ωB97M-V//ωB97X-D3(BJ) gives the entrance-channel complex of the gas-phase GaF₃ + SiH₂Cl₂ → GaClF₂ + SiH₂ClF exchange reaction (total electron spin 0) (remark: not checked against measurements) a ΔH_298 with respect to the isolated reactants of -56.2 kJ/mol.

ωB97M-V//ωB97X-D3(BJ) predicts that the gas-phase GeCl₄ + AlH₃ ligand-exchange product complex before dissociation into GeHCl₃ and AlH₂Cl (total electron spin 0) (remark: not checked against measurements) has a ΔH_298 with respect to the isolated reactants of -138.8 kJ/mol.

r2SCAN-D4//ωB97X-D3(BJ) gives the reactant complex of the gas-phase protolysis Rh(acac)(cod) + HCOOH → Rh(HCOO)(cod) + Hacac (singlet; Hacac: acetylacetone (enol), acac: acetylacetonate, cod: 1,5-cyclooctadiene) (remark: not checked against measurements) a ΔH_298 with respect to the isolated reactants of -40.8 kJ/mol.

ωB97M-V//ωB97X-D3(BJ) gives an intermediate of the gas-phase oxidative addition IrCp(CO) + SiH2Cl2 → IrH(SiHCl2)Cp(CO) (triplet, with both the old and the new bonds, off the path) (remark: not checked against measurements; strong spin-orbit coupling is left out) a ΔH_298 with respect to the isolated reactants of -11.6 kJ/mol.